{"formula": "methylated a-SiO2 (SiOCH model) with 2.8 Si-CH3 and 1.4 OH per nm²", "case": "reaction O-H* + SiH3(nBu) → O-SiH2(nBu)* + H2 (SiH3(nBu) = butylsilane), supercell area of 1.45 nm²", "xc": "optB88-vdW//r2SCAN+rVV10", "remark": "r2SCAN+rVV10 missed its lab check on barriers; one patch of a glass that a learned potential made; the slab may have a lower form", "activation barrier (from the adsorbed state) [eV]": 1.64, "transition-state energy (relative to the separated reactants) [eV]": 0.81}